First-principles data

Mg2Cd3S3Te2 (R3m) | r²SCAN | direction-averaged hole mass m_h (harmonic mean): 0.366 mₑ
strontium yttrium oxide Sr2Y2O5 (C2/m, monoclinic) | r²SCAN (remark: doubtful) | direction-averaged hole mass m_h (harmonic mean): 1.351 mₑ
KRbAsOF5 (Imm2) | OFR2 (remark: doubtful) | direction-averaged hole mass m_h (harmonic mean): 3.117 mₑ
Cd4ZnSe2S3 (P1) | GGA-PBEsol | direction-averaged hole mass m_h (harmonic mean): 0.245 mₑ | mixing energy relative to Cd4ZnS5 and Cd4ZnSe5 in the I-4 structure: 3.206 meV atom⁻¹
AgZnPS4 (I-4, tetragonal) | LMBJ (remark: doubtful) | direction-averaged hole mass m_h (harmonic mean): 1.068 mₑ
manganese platinum sulfide MnPtS4 (P2/m, monoclinic) | SCAN+rVV10 | direction-averaged hole mass m_h (harmonic mean): 1.105 mₑ | maximum atom-resolved spin moment: 3.129 μ_B
Al3GaS4F4 (P3m1, trigonal) | r²SCAN+D3(BJ) | direction-averaged hole mass m_h (harmonic mean): 1.951 mₑ | mixing energy relative to GaSF and AlSF in the P3m1 structure: 0.487 meV atom⁻¹
Bi4Sb2Se9 (P-1, triclinic) | r²SCAN+D3(BJ) | direction-averaged hole mass m_h (harmonic mean): 0.266 mₑ | mixing energy relative to Bi2Se3 and Sb2Se3 in the R-3m structure: -2.455 meV atom⁻¹
Cd4S3Te (Cm, monoclinic) | GGA-PBEsol | direction-averaged hole mass m_h (harmonic mean): 0.215 mₑ
thallium mercury selenide Tl2HgSe2 (Pbam, orthorhombic) | r²SCAN | direction-averaged hole mass m_h (harmonic mean): 1.512 mₑ | G_VRH: 4.52 GPa | modulus of elasticity (Hill average): 12.39 GPa | ν_H: 0.372 | polycrystalline longitudinal sound velocity: 1.655 km s⁻¹ | transverse acoustic velocity v_T in polycrystalline form: 0.747 km s⁻¹
Al2S2Se (C2/m, monoclinic) | r²SCAN+D3(BJ) | direction-averaged hole mass m_h (harmonic mean): 0.654 mₑ | G_VRH: 19.78 GPa | modulus of elasticity (Hill average): 50.09 GPa | ν_H: 0.266
Y4Hf2ZrO12 (P1) | r²SCAN (remark: doubtful) | direction-averaged hole mass m_h (harmonic mean): 2.020 mₑ
BeCdSi2P4 (I-4) | HSE | direction-averaged hole mass m_h (harmonic mean): 0.322 mₑ
SrLaAgSTe2 (Cmcm, orthorhombic) | BEEF-vdW | direction-averaged hole mass m_h (harmonic mean): 0.595 mₑ
Ba2Sr2HfSnS8 (Pm) | WC (remark: doubtful) | direction-averaged hole mass m_h (harmonic mean): 0.856 mₑ
calcium molybdenum oxide CaMoO4 (P4/nbm, tetragonal) | WC (remark: doubtful) | direction-averaged hole mass m_h (harmonic mean): 1.996 mₑ
CuSO4 (P21/m), sheet, 3 layers | r²SCAN+D3(BJ) (remark: not the ground state; doubtful) | direction-averaged hole mass m_h (harmonic mean): 3.229 mₑ
indium aluminum selenide InAlSe2 (C2/c, monoclinic) | DFT-LDA | direction-averaged hole mass m_h (harmonic mean): 0.453 mₑ
hafnium tin nitride Hf2SnN4 (Cmcm, orthorhombic) | r²SCAN | direction-averaged hole mass m_h (harmonic mean): 0.466 mₑ
NaAg3ZrSeS3 (R3m) | GAM | direction-averaged hole mass m_h (harmonic mean): 0.872 mₑ | G_VRH: 10.25 GPa | modulus of elasticity (Hill average): 26.74 GPa | maximum zone-centre vibrational frequency of the computational cell: 336.7 1/cm | mixing energy relative to NaAg3ZrSe4 and NaAg3ZrS4 in the P-43m structure: -0.715 meV atom⁻¹ | ν_H: 0.304
Hf2ZrSe6 (C2/m) | r²SCAN+D3(BJ) | direction-averaged hole mass m_h (harmonic mean): 0.549 mₑ
Pb2CN2Br2 (C2/m) | GGA-PBEsol | direction-averaged hole mass m_h (harmonic mean): 0.622 mₑ | G_VRH: 14.05 GPa | modulus of elasticity (Hill average): 37.37 GPa | maximum zone-centre vibrational frequency of the computational cell: 1969 1/cm | ν_H: 0.330 | polycrystalline longitudinal sound velocity: 2.925 km s⁻¹
LiScI4 (C2/m) | r²SCAN+D3(BJ) (remark: doubtful) | direction-averaged hole mass m_h (harmonic mean): 0.961 mₑ
TlGeF2Br (P21/m, monoclinic) | rVV10 | direction-averaged hole mass m_h (harmonic mean): 0.850 mₑ
Cd2GeSe4 (I-42m, tetragonal) | GGA-PBEsol (remark: doubtful) | direction-averaged hole mass m_h (harmonic mean): 0.301 mₑ
double perovskite Cs2AgAuCl6 (I4/mmm, tetragonal) | GGA-PBEsol | direction-averaged hole mass m_h (harmonic mean): 0.292 mₑ | G_VRH: 9.31 GPa | modulus of elasticity (Hill average): 24.02 GPa | C11: 37.18 GPa | C12: 20.61 GPa | C13: 6.80 GPa
Li2AlGaSeTe3 (P1, triclinic) | HSE | direction-averaged hole mass m_h (harmonic mean): 0.444 mₑ | mixing energy relative to Li2Al2SeTe3 and Li2Ga2SeTe3 in the C2 structure: 0.456 meV atom⁻¹
zinc tungsten oxide Zn2WO4 (C2/c, monoclinic) | r²SCAN | direction-averaged hole mass m_h (harmonic mean): 0.515 mₑ
Cs2AgAuCl4F2 (Fmmm, orthorhombic) | AM05 | direction-averaged hole mass m_h (harmonic mean): 0.721 mₑ
Mg2GeSiN4 (Pmn21, orthorhombic) | OFR2 (remark: doubtful) | direction-averaged hole mass m_h (harmonic mean): 1.414 mₑ
hafnium titanium tin sulfide Hf2Ti2SnS10 (C2/m, monoclinic), atomically thin sheet, thickness of 2 layers | rVV10 | direction-averaged hole mass m_h (harmonic mean): 0.330 mₑ
ScIn2N3 (P-3m1) | SCAN+rVV10 | direction-averaged hole mass m_h (harmonic mean): 0.420 mₑ